First-principles data

| Formula | Case | Theory | Remark | Result |
|---|---|---|---|---|
| extra Sr atom in methyl-doped organosilicate glass (SiCOH) at one CH3 to three Si | EF = Eg/2 above the VBM | r2SCAN meta-GGA | not checked against measurements; the glass is a bond-switching model | thermodynamically stable charge state 2 e |
| amorphous In-Ga-O with In:Ga = 1:5 | O atom (bonded to 3 Ga; 2.45 Å from the defect) at interstitial H (charge -1; as H on metal; nearest metals Ga at 1.6 Å, Ga at 1.9 Å, Ga at 2.6 Å, Ga at 2.9 Å and Ga at 3.0 Å) | r2SCAN meta-GGA | not checked against measurements; a learned potential made the glass; usually not the lowest form at this charge; without the cell's charged background, about 0.2 eV higher per unit of positive charge; with the core hole its sign may differ | initial-state ΔBE(O 1s) vs. the O mean in the defect-free film 0.05 eV; initial-state O 1s core-level binding energy shift relative to the same atom in the defect-free structure -0.10 eV |